DFT results

Task: estimate the r2SCAN result for an O vacancy with added H near the interface of amorphous SiO2 on amorphous InGaZnO4 (model 2) (6.6 Å into the amorphous InGaZnO4 from interface 1) (remark: one site in one model; the passivant doesn't stay bonded at the defect; includes a wider rearrangement of the stack; its depth differs with its charge; not checked against measurements).
Answer: binding energy relative to interstitial H 5.0 Å into amorphous InGaZnO₄, bound positive, Fermi level at the amorphous InGaZnO₄ conduction band edge 1.53 eV